Si–N scission by H2O (aq, H3PO4-assisted) at corner Si(OH)-NH of cage Si4(NH)6 (Si3N4 cluster model, H at other corners), associative attack at 1 molar etchant, with 3 more water molecules included explicitly; PBE0-D3(BJ)/SMD//B3LYP-D4 (remark: this method missed its lab check; in ωB97M-V/SMD it lies below a neighboring minimum, so is no barrier from that side); Gibbs energy of the sixth transition state relative to the separated reactants (Si-N breaks, 25 °C) -18.2 kJ/mol
the aqueous cleavage of the Si-N bond of SiH2(NH2)-NHSiH3 (a cluster model of hydrogen-rich nitride or polysilazane) by water (helped by H3PO4), 3 further explicit waters, etchant at 1 mol/L, associative path; ωB97M-V/C-PCM//B3LYP-D4 (remark: this method missed its lab check; no saddle was found, so a constrained structure stands in for it); Gibbs energy of the sixth transition state relative to the separated reactants (Si-N breaks, 25 °C) 1.3 kJ/mol
Si–N bond cleavage by aqueous NH2O⁻ in the silicon nitride cluster model SiF3-NHSiH3, associative attack at 1 molar etchant, with 3 more water molecules included explicitly; LC-ωPBE-D3(BJ)/SMD//B3LYP-D4 (remark: this method missed its lab check; no saddle was found, so a constrained structure stands in for it); Gibbs energy of the sixth transition state relative to the separated reactants (Si-N breaks, 25 °C) -68.3 kJ/mol
aqueous Si–N cleavage of the Si(NHSiH3)2F-NHSiH3 cluster model of SiN_x with water as the reactant and H2SO4 as the promoter, 3 extra explicit H2O, [preassociated etchant] = 1 M, associative mechanism; ωB97M-V/SMD//B3LYP-D4 (remark: this method missed its lab check); Gibbs energy of the sixth transition state relative to the separated reactants (Si-N breaks, 25 °C) 14.7 kJ/mol; Gibbs energy of the product complex relative to the separated reactants (25 °C) -42.1 kJ/mol
the aqueous cleavage of the Si-N bond of SiF3-NHSiH3 (a cluster model of silicon nitride) by water (helped by H2SO4), 3 further explicit waters, etchant at 1 mol/L, its parts already together, associative path; PBE0-D3(BJ)/SMD//B3LYP-D4 (remark: this method missed its lab check; no saddle was found, so a constrained structure stands in for it); Gibbs energy of the sixth transition state relative to the separated reactants (Si-N breaks, 25 °C) 18.6 kJ/mol
Si–N bond cleavage by HF together with H3O⁺ in the silicon nitride cluster model Si(NH2)3-NHSi(NH2)3 in aqueous solution, 3 extra explicit H2O, [preassociated etchant] = 1 M, associative mechanism; LC-ωPBE-D3(BJ)/SMD//B3LYP-D4 (remark: this method missed its lab check; in ωB97M-V/SMD it lies below a neighboring minimum, so is no barrier from that side); Gibbs energy of the sixth transition state relative to the separated reactants (H transfer, 25 °C) -138.9 kJ/mol
reaction of the F⁻ anion with the silicon nitride model compound Si(NH2)2F-NHSiH3 to break the Si–N bond under aqueous conditions, associative attack at 1 molar etchant, with 6 more water molecules included explicitly; ωB97M-V/C-PCM//B3LYP-D4 (remark: this method missed its lab check; in ωB97M-V/SMD it lies below a neighboring minimum, so is no barrier from that side); Gibbs energy of the sixth transition state relative to the separated reactants (H transfer, 25 °C) 13.7 kJ/mol; Gibbs energy of the seventh transition state relative to the separated reactants (H transfer, 25 °C) 41.6 kJ/mol; Gibbs energy of the ninth transition state relative to the separated reactants (Si-N breaks, 25 °C) 42.3 kJ/mol